First-principles data

We ran LDA on monoclinic ordered GaSe₀.₃₇₅S₀.₆₂₅ (space group No. 8) (remark: doubtful: it includes the strain energy of another functional's geometry) and found that its energy of mixing from GaSe and GaS in the P63/mmc structure is 6.915 meV/atom.